DFT results

Ga₈Ge [Fmmm, #69] was studied in r2SCAN, where its intraband plasma frequency equals 9.24 eV, its √⟨v_F²⟩ equals 12.6 ×10⁵ m/s, its resistivity–mean free path product (ρλ) equals 7.70 ×10⁻¹⁶ Ω m², its plasma frequency along the direction where it is lowest equals 8.73 eV, its largest principal plasma frequency equals 9.64 eV and its figure of merit ρλ along the optimal transport axis equals 7.03 ×10⁻¹⁶ Ω m².
Within r²SCAN+rVV10, Rb2Mg3I8 [C2/m] is found to have a main component V_zz of the EFG tensor at Rb of -3.62 ×10²¹ V/m², an EFG asymmetry parameter η at the Rb site of 0.09, an absolute value of eQV_zz/h at the rubidium nucleus of 11.7 MHz and a maximum rubidium nuclear quadrupole resonance (NQR) frequency of 5.84 MHz.
Within r2SCAN, Nb₂C [Pbcn, #60] is found to have a V/N of 14.0 Å3/atom.
Within r2SCAN, hcp Au [P63/mmc] is found to have a visible transmittance T_vis at a film thickness of 10 nm of 48 %, a spectral width of the hyperbolic regime of 0.00 eV and an average interband ε₂ between 800 and 2500 nm of 0.37.
Ag₈CeSe₆ [R-3, #148] was studied in r2SCAN, where its average volume of silver atoms by Bader partitioning equals 19.3 Å^3, its average volume of cerium atoms by Bader partitioning equals 19.6 Å^3 and its average volume of selenium atoms by Bader partitioning equals 29.4 Å^3.
Within r2SCAN, Ta5GaSn2 [I4/mcm] is found to have a first-neighbor distance r(Ga–Ga) of 2.59 angstrom, a first-neighbor distance r(Ta–Ta) of 2.59 angstrom, a nearest-neighbour bond length d(Ta–Ga) of 2.75 angstrom and a nearest-neighbour bond length d(Ta–Sn) of 2.80 angstrom.
Ba2AuIn [P21/m] was studied in r2SCAN, where its intraband plasma frequency equals 1.39 eV, its √⟨v_F²⟩ equals 2.96 ×10⁵ m/s, its resistivity–mean free path product (ρλ) equals 86.9 ×10⁻¹⁶ Ω m², its plasma frequency along the direction where it is lowest equals 0.77 eV, its largest principal plasma frequency equals 1.97 eV and its figure of merit ρλ along the optimal transport axis equals 47.6 ×10⁻¹⁶ Ω m².
Bi₂Pt₄Ti₃Sb₂ [I-42m, #121] was studied in r2SCAN, where its ΔE_f equals -0.74 eV/atom.
NbCoSr₃O₇ [Cm, #8] was studied in HSE06, where its calculated electronic band gap equals 1.40 eV.
C₂₀H₄₀Ag₂N₂O₆S₈ [P-1, #2] was studied in r²SCAN+rVV10 shifted to the HSE06 gap, where its absorption threshold for vertical transitions at α = 1 μm⁻¹ equals 4.53 eV, its calculated absorption threshold measured from the band-gap energy equals 0.18 eV, its absorption threshold for vertical transitions at α = 10 μm⁻¹ equals 5.80 eV, its α_dir(589 nm) equals 0.00 per μm and its photovoltaic efficiency limit of a 0.5 μm film from direct optical transitions equals 0.0 %.
ZnFe2F6 [P42/mnm] was studied in r²SCAN+U, where its CBM effective mass equals 0.50 m0.
WNiP2 [P63/mmc] was studied in r2SCAN, where its average volume of tungsten atoms by Bader partitioning equals 13.9 Å^3, its average volume of nickel atoms by Bader partitioning equals 9.8 Å^3 and its average volume of phosphorus atoms by Bader partitioning equals 15.0 Å^3.
RhCuCa₂N₂ [Pmmm, #47] was studied in r2SCAN, where its V/N equals 15.8 Å3/atom.
Zn₁₆Cu₇Zr₆ [Fm-3m, #225] was studied in r2SCAN, where its electronic DOS at the Fermi energy equals 0.43 per eV per atom.
Zn₂Pd₈Co [C2/m, #12] was studied in r2SCAN, where its intraband plasma frequency equals 3.88 eV, its √⟨v_F²⟩ equals 3.79 ×10⁵ m/s, its resistivity–mean free path product (ρλ) equals 15.8 ×10⁻¹⁶ Ω m², its plasma frequency along the direction where it is lowest equals 3.60 eV, its largest principal plasma frequency equals 4.37 eV and its figure of merit ρλ along the optimal transport axis equals 14.7 ×10⁻¹⁶ Ω m².
Within r2SCAN, LaCu2Sn2 [C2/m] is found to have an absorption cross section per unit volume of a small sphere in water from 400 to 700 nm of 15 μm²/μm³ and an absorption cross section per unit volume of a small sphere in water from 700 to 1350 nm of 5.8 μm²/μm³.
YCrTaO6 [P-31c] was studied in r²SCAN+U, where its absolute value of eQV_zz/h at the oxygen nucleus equals 2.22 MHz and its maximum oxygen nuclear quadrupole resonance (NQR) frequency equals 0.656 MHz.
Within r²SCAN+rVV10, Ba2CaIn2P4 [C2/m] is found to have an E(VB) − E(VB−1) of 0.20 eV.
Cr₃TeI₇ [P3m1, #156] was studied in r²SCAN+U+rVV10, where its saturation magnetisation μ_0M_s equals 0.29 T.
BaN₂ [C2/c, #15] was studied in r2SCAN, where its average net Bader charge per Ba atom equals 1.40 e and its average net Bader charge per N atom equals -0.70 e.
Within r2SCAN, AgMoHf [P4/nmm, #129] is found to have a calculated electronic band gap of 0.00 eV.
CaNpP₂O₈ [C2, #5] was studied in r²SCAN+U, where its nearest-neighbour bond length d(P–O) equals 1.50 angstrom, its nearest-neighbour bond length d(Np–O) equals 2.30 angstrom and its nearest-neighbour bond length d(Ca–O) equals 2.39 angstrom.
Within r2SCAN, SnMgSc₂C [P4/mmm, #123] is found to have a calculated electronic band gap of 0.00 eV.
Mo₆ThK₈O₂₄ [P-1, #2] was studied in r2SCAN, where its energy above the hull (EAH) equals 2 meV atom⁻¹, its energy of cohesion equals 5.36 eV/atom, its density equals 3.84 g/cm³ and its energy of formation including the spin-orbit interaction equals -2.421 eV/atom.
Cu2MnBr4 [I-42m] was studied in r²SCAN+U+rVV10, where its magnetic moment equals 0.71 μB/atom.
Within r2SCAN, YLa₅N₅ [C2/m, #12] is found to have a V/N of 19.4 Å3/atom.
Within r²SCAN+rVV10, UO₈P₂ [C2/m, #12] is found to have a calculated minimum direct band gap with spin-orbit coupling of 1.47 eV.
Within r2SCAN, Sc3Zr3Al2 [Pmmm] is found to have a V/N of 21.2 Å3/atom.
Within r2SCAN, In₃Pt₄Sc [I4/mmm, #139] is found to have a real part of the relative permittivity at 633 nm of -11 and an imaginary part of the dielectric function at 633 nm of 12.
Within r2SCAN, Zn₅Au₂Ag₂ [C2/m, #12] is found to have a resistivity–mean free path product along the worst axis of 13.1 ×10⁻¹⁶ Ω m².
MnNbB₄ [P6/mmm, #191] was studied in r2SCAN, where its resistivity–mean free path product along the worst axis equals 10.7 ×10⁻¹⁶ Ω m² and its current spin polarization equals -33 %.
Within r²SCAN+U, Cu2Mn3O8 [C2] is found to have a local magnetic moment on Cu of -0.69 μB.